We ran HSE06+BSE on chalcopyrite BeSiN$_2$ and found that its BSE refractive index at 589 nm is 2.161.